{"formula": "ZrO2 in the monoclinic P21/c structure, Sn content 6.25% of cation sites, uncompensated oxygen-vacancy content 1.56% of oxygen sites", "case": "zero stress, one Zr30Sn2O63 special quasirandom structure (SQS)", "xc": "r2SCAN+rVV10", "remark": "not checked against measurements", "E − E_Pca2_1 [meV per formula unit]": -22.9}
{"formula": "Rh", "sg": "Fm-3m, #225", "case": "P_Rh at the unstable stacking fault along the 1/6[11-2] slip path on (111)", "xc": "RPBE on r2SCAN geometries", "remark": "not checked against measurements", "segregation energy at the site closest to the fault plane (negative = bound) [eV]": -0.282}